Simulation summary

formula	space group	theory	lowest zone-centre optic mode frequency (negative when imaginary) [cm-1]
Rb2LiAlF6	P-3m1	PET-MAD-S 1.6 (machine-learned potential)	50.27